Calculated properties

At the r2SCAN+rVV10 level, trigonal SnB$_{2}$O$_{3}$F$_{2}$ in P31m, #157 shows a root-mean-square displacement of Sn along one axis at 298 K of 0.084 angstrom, a root-mean-square displacement of B along one axis at 298 K of 0.071 angstrom, a root-mean-square displacement of O along one axis at 298 K of 0.078 angstrom and a root-mean-square displacement of F along one axis at 298 K of 0.089 angstrom.
At the r2SCAN with spin–orbit coupling level, trigonal Zn$_{2}$TeSe in P3m1, #156 (remark: The undoped crystal's own electrons and holes change the coefficient by 10 μV/K or more up to 10¹⁸ per cm³ at 900 K, and the second set's often at heavier doping and lower temperature too. Those values hang on the gap, and on giving electrons and holes the same relaxation time. r2SCAN usually makes a gap too narrow. HSE06 gives these bands a gap of 1.21 eV) shows an intrinsic S at T = 600 K (DOS scattering model) of -634 μV/K and an intrinsic S at T = 900 K (DOS scattering model) of -443 μV/K.
At the r2SCAN with spin–orbit coupling level, valence-band holes in monoclinic Sb$_{2}$Te$_{3}$ in C2/m, #12 (remark: The undoped crystal's own electrons and holes change the coefficient by 10 μV/K or more up to 10¹⁹ per cm³ at 600 K and up to 10²⁰ at 900 K, and the second set's often at heavier doping and lower temperature too. Those values, of which some even have their sign reversed, hang on the gap, and on giving electrons and holes the same relaxation time. r2SCAN usually makes a gap too narrow. HSE06 gives these bands a gap of 0.38 eV) shows a Seebeck coefficient at 300 K and a carrier concentration of 1e+18 cm⁻³ of 368 μV/K, a Seebeck coefficient at 300 K and a carrier concentration of 1e+19 cm⁻³ of 194 μV/K, a Seebeck coefficient at 300 K and a carrier concentration of 1e+20 cm⁻³ of 98 μV/K and a Seebeck coefficient at 300 K and a carrier concentration of 1e+21 cm⁻³ of 30 μV/K.
At the r²SCAN level, triclinic Cu$_{11}$V$_{6}$O$_{26}$ in P$\bar{1}$, #2 (absolute temperature 600 K) shows an upper cut-off frequency enclosing 50% of the integrated spectral thermal conductivity κ(ω) for 100 nm grains of 55 cm^-1 and an upper cut-off frequency enclosing 90% of the integrated spectral thermal conductivity κ(ω) for 100 nm grains of 257 cm^-1.
At the r²SCAN level, monoclinic Ba$_{2}$MgGa$_{2}$P$_{4}$ in C2/m, #12 (absolute temperature 300 K) shows a phonon frequency at which cumulative κ$_{lat}$ reaches 50% of the total of 43 cm^-1 and a phonon frequency at which cumulative κ$_{lat}$ reaches 90% of the total of 166 cm^-1.
At the HSE level, hexagonal TmIr$_{3}$B$_{2}$ in P6/mmm, #191 shows an equilibrium electron-hole pair density of the undoped crystal at 300 K of 2.2e+21 cm^-3, an equilibrium electron-hole pair density of the undoped crystal at 600 K of 2.2e+21 cm^-3 and an equilibrium electron-hole pair density of the undoped crystal at 900 K of 2.3e+21 cm^-3.
At the r²SCAN level, orthorhombic Lu$_{3}$RuO$_{7}$ in Amm2, #38 (absolute temperature 600 K) shows a lattice thermal conductivity along the a axis of 2.5 W/m-K, a lattice thermal conductivity along [010] of 1.7 W/m-K and a lattice thermal conductivity κ$_{l}$ in the c direction of 1.5 W/m-K.
According to r²SCAN, M-NdTaO$_{4}$ (absolute temperature 600 K) has a phonon frequency at which cumulative κ$_{lat}$ reaches 50% of the total of 70 cm^-1 and a phonon frequency at which cumulative κ$_{lat}$ reaches 90% of the total of 389 cm^-1.